Simulation summary

compound, symmetry, system, observed, theory, remark, E_surf [J m⁻²]
Cu, Fm-3m, "(111) surface, 10.3 Å film", Cu (Fm-3m): mean surface energy = 1.65 J/m² (solid-vapour), GGA-PBE, doubtful: it includes the strain energy of another functional's geometry, 1.3
NbO₄W, "Cmmm, orthorhombic", "(1 0 0) surface, 13.9 Å film", -, PET-MAD-S 1.6 (machine-learned potential), -, 1.8